Simulation summary

* lithium cobalt oxide (Li7Co4O12) (space group C2, monoclinic): r2SCAN+U (remark: the magnetic order is undecided) net spin moment 0.13 μB/atom